Simulation summary

At the HSE06-D3(BJ)//r2SCAN+rVV10 level, the reaction OH* + benzotriazole → C6H4N3* + H2O on methylated amorphous SiO2 (a model of SiOCH), with 2.8 Si-CH3 and 1.4 OH per nm² (1.45 nm² cell) (remark: r2SCAN+rVV10 missed its lab check on barriers; one patch of a glass that a learned potential made; the slab may have a lower form) shows an activation barrier from the adsorbed state of 1.50 eV and a ΔE‡ relative to the separated reactants of 0.48 eV.
According to ωB97M-V//r2SCAN+rVV10, the reaction O-Ga(NMe2)2* + H2O → O-Ga(NMe2)(OH)* + HNMe2 (co-reactant's ligand exchange; following O-H* + Ga(NMe2)3 → O-Ga(NMe2)2* + HNMe2; the grafted Ga is bonded to one O and one OH of the surface) on amorphous InGaZnO4 with 6.9 OH groups per square nanometer (1.16 nm² supercell) (remark: r2SCAN+rVV10 missed its lab check on barriers; a higher saddle may lie on the way; a lower path may exist; one patch of a glass that a learned potential made) has an activation energy from the adsorbed state of 0.79 eV, a ΔETS with reactants at infinite separation as reference of 0.16 eV and a reverse barrier from the adsorbed products of 0.64 eV.
At the r2SCAN+rVV10 level, the etch step (*NH)2(*O)SiF + HF(g) + NH3(g) → (*NH)(*O)SiF2 + *NH2 + NH3(g) (HF breaking the Si-N back bond, with NH3 as the proton's relay) on amorphous Si2N2O surface with 1.7 NH2/nm², 3.4 OH/nm² and 3.4 NH/nm² (reactant geometry at the Si center: r(Si-F) = 1.59 Å, r(Si-O) = 1.64 Å, r(Si-N) = 1.69, 1.71 Å, the 1.71 Å bond dissociates, in-plane cell area 1.18 nm²) (remark: this method missed its lab check on barriers; its edge-sharing tetrahedra may be unusually reactive; one patch of a glass that a learned potential made; one site of one small amorphous model; the surface is metastable, as it has a lower form) shows an activation energy from the adsorbed state of 0.36 eV, a saddle-point energy relative to the separated-reactant asymptote of -0.95 eV, a reverse barrier from the adsorbed products of 0.82 eV and an overall Ea (max. rise from any state to a later one, incl. desorption) of 0.40 eV.
At the ωB97M-V//r2SCAN+rVV10 level, the reaction SiH4(g) → SiH3* + H* (dissociative adsorption; SiH3 goes to the Ge atom and H to the Si atom) at the two atoms of one dimer (bare Si and bare Ge) on otherwise H-terminated Si(001)-(2×1) (2.36 nm² supercell) (remark: r2SCAN+rVV10 missed its lab check on barriers) shows an activation energy from the adsorbed state of 0.44 eV, a ΔETS with reactants at infinite separation as reference of 0.02 eV, a reverse reaction barrier of 2.25 eV and a ΔE‡_overall, largest rise from any state to a subsequent one of 0.44 eV.
At the HSE06-D3(BJ)//r2SCAN+rVV10 with a ωB97M-V cluster correction level, the etch step H2O2(g) → H2O (near the surface, with no covalent bond to it) + O (on its neighbour Si and the site's own Si), with the surface's Si-Si (the named bond) parted (the first reaction of H2O2 near the Si-Si back bond of (*Si)SiF3; once the site has reacted with 2 HF) on H-terminated Si(100)-(2×1), one H per dimer atom (1.18 nm² supercell) (remark: r2SCAN+rVV10 missed its lab check on barriers; another bond may react more easily) shows an activation energy from the adsorbed state of 1.14 eV, a saddle-point energy relative to the separated reactants of 0.83 eV, an Ea,rev of 6.61 eV and a max_(i<j) (Ej − Ei) along the reaction path of 1.14 eV.
According to RPBE//r2SCAN+rVV10, the reaction SnCl3* → SnCl2* + Cl* (decomposition of an adsorbed fragment; the group's Cl moves to a surface Ge atom that is bonded to its site, and its Sn atom bonds to a surface Ge atom that is bonded to its site) at neighbouring atoms of two dimers in one row (Ge-SnCl3 and Ge-Cl) on otherwise clean Ge(001)-2×1 (2.56 nm² cell) (remark: r2SCAN+rVV10 missed its lab check on barriers; the initial surface has a lower form; the reference surface relaxed to a lower form; the saddle covers only part of the step; the saddle may be that of another motion; the surface rearranged as it relaxed) has an activation barrier of -0.06 eV.
At the ωB97M-V//r2SCAN+rVV10 level, the reaction PhSH → SPh* + H* (by S-H scission, opening one of the surface's Si-N bonds; PhSH = benzenethiol) on a-Si3N4 surface bearing 4.3 NH2 groups and 4.3 NH groups per nm² (surface cell area 1.16 nm²) (remark: r2SCAN+rVV10 missed its lab check on barriers; a lower path may exist; its edge-sharing tetrahedra may be unusually reactive; one patch of a glass that a learned potential made; the slab has a lower form) shows an activation barrier from the adsorbed state of 0.76 eV and a ΔE‡ relative to the separated reactants of -0.09 eV.
According to r2SCAN+rVV10, the reaction SiH3(NiPr2) → SiH3* + NiPr2* (SiH3(NiPr2) = (diisopropylamino)silane) on clean (110) facet of W (surface cell area 1.13 nm²) (remark: this method missed its lab check on barriers) has an activation barrier from the adsorbed state of 0.57 eV and a ΔE‡ relative to the separated reactants of -3.14 eV.
At the rev-vdW-DF2//r2SCAN+rVV10 level, the reaction SiMe2(NMe2)2 → SiMe2(NMe2)* + NMe2* (SiMe2(NMe2)2 = bis(dimethylamino)dimethylsilane) on amorphous HfO2 surface bearing 6.7 OH groups per nm² (surface cell area 1.19 nm²) (remark: r2SCAN+rVV10 missed its lab check on barriers; one patch of a glass that a learned potential made) shows an activation barrier from the adsorbed state of 1.32 eV and a ΔE‡ relative to the separated reactants of 0.37 eV.
At the r2SCAN+rVV10 level, the reaction H(g) + SiH2Cl* → SiH2* + HCl(g) (abstraction by a radical) at a surface C atom on H-terminated 4H-SiC(000-1) (except at the reaction site) (H adsorbed on a neighboring C atom, simulation cell of 0.98 nm²) (remark: this method missed its lab check on barriers) shows an activation energy from the adsorbed state of 0.52 eV, a saddle-point energy relative to the reactant asymptote of 0.43 eV, a reverse barrier from the adsorbed products of 0.40 eV and an overall Ea (max. rise from any state to a later state, incl. desorption) of 0.52 eV.
At the rev-vdW-DF2//r2SCAN+rVV10 level, the ligand transfer F* + SiCl4 → Cl* + SiFCl3, which hands Cl to a top Al atom (originally bonded to 3 O and 3 F) on fluorinated α-Al2O3(0001), with 15.3 F per nm² (1.37 nm² cell) (remark: r2SCAN+rVV10 missed its lab check on barriers; a higher saddle may lie on the way; a surface atom is also pulled from its site) shows an activation energy from the adsorbed state of 2.89 eV, a saddle-point energy relative to the separated reactants of 2.62 eV, a reverse barrier from the adsorbed products of 0.94 eV and an overall activation barrier including product desorption (maximum energy increase from any state to a subsequent one) of 2.89 eV.
According to rev-vdW-DF2 on r2SCAN+rVV10 geometries, the reaction P=O + NH3 → P(NH2)-OH of one molecule with one P=O bond in glassy phosphosilicate network of composition Si32P4O74 with 0.125 P atoms per Si (bond with the minimum transition-state energy among those sampled) (remark: barely checked against measurements; the glass is a bond-switching model; probably about 0.2 eV too low, to judge by coupled cluster on molecules; includes the molecule's move from another atom, where it may react more easily) has an energy barrier relative to the most stable pre-reaction complex at the bond of 1.51 eV.